First-principles data

According to r²SCAN, Ba3AlO4 (space group Pnma, #62) has a Bader volume averaged over Ba sites of 26.9 Å^3, a Bader volume averaged over Al sites of 3.5 Å^3 and a Bader volume averaged over O sites of 16.7 Å^3.
At the r²SCAN+rVV10 level, Sr2ScZrAs4 (space group P2/m) shows a Bader volume averaged over Sr sites of 19.1 Å^3, a Bader volume averaged over Sc sites of 11.5 Å^3, a Bader volume averaged over Zr sites of 14.7 Å^3 and a Bader volume averaged over As sites of 33.8 Å^3.
According to r²SCAN, VRhAs (space group P-62m) has a formation enthalpy of -0.6 eV/atom.
At the r²SCAN level, MnHfN2 (space group I4_1/amd, #141) shows a theoretical E_gap with SO coupling of 0.00 eV.
According to r²SCAN, La2Pt4In3Si (space group P-4m2) has a total DOS at the Fermi energy calculated with SOC of 0.57 per eV per atom.
According to r²SCAN, LaNbO4 (space group I41/a) has a formation enthalpy of -3.4 eV/atom.
According to HSE06, C11H15N3O7 (space group P-1, #2) has a theoretical Eg^dir of 3.18 eV and a theoretical E_gap with SO coupling of 3.12 eV.
According to r²SCAN, Y2CuSe (space group Cmcm) (remark: metallic, and in good metals electrons carry most of the heat) has a Pugh's ductility index (B/G) of 2.16, a speed of sound (longitudinal) of 4.66 km/s, a shear-wave speed cs of 2.49 km/s, a Debye-averaged speed of sound of 2.79 km/s, a T_Debye of 292 K and a theoretical minimum κL of 0.66 W/mK.
According to r²SCAN, DyMoB4 (space group Pbam) has a principal EFG component Vzz at the Mo site of -2.91 ×10²¹ V/m², a quadrupole asymmetry parameter for molybdenum of 0.39, a size of the Mo NMR quadrupolar coupling CQ of 1.55 MHz and a highest Mo NQR frequency of 0.451 MHz.
At the r²SCAN level, TaV6W5 (space group Immm, #71) (remark: metallic, and in good metals electrons carry most of the heat) shows a Pugh's ductility index (B/G) of 4.79, a speed of sound (longitudinal) of 4.86 km/s, a shear-wave speed cs of 1.97 km/s, a Debye-averaged speed of sound of 2.23 km/s, a T_Debye of 271 K and a theoretical minimum κL of 0.82 W/mK.
At the r²SCAN level, K4Zr5O12 (space group P-3m1, #164) shows a mean Bader effective charge QB of K of 0.83 e, a mean Bader effective charge QB of Zr of 2.61 e and a mean Bader effective charge QB of O of -1.37 e.
According to r²SCAN shifted to the HSE06 gap, La2Bi4O9 (space group P-3c1, #165) has an E_onset (direct absorption, α = 1/μm) of 3.80 eV, a theoretical absorption onset energy minus bandgap of 0.76 eV, an E_onset (direct absorption, α = 10/μm) of 4.19 eV, a direct contribution to the absorption coefficient at 589 nm of 0.00 per μm and an ideal solar cell efficiency for a 0.5 μm thick absorber with direct absorption only of 0.4 %.